DFT results

Calculations on orthorhombic Sc2Ni3 intermetallic in Immm with r2SCAN yield a mean atomic volume of 14.9 Å³ per atom.
Calculations on Cu2Te in Fm-3m with HSE06+D3 yield a mean atomic volume of 18.3 Å³ per atom.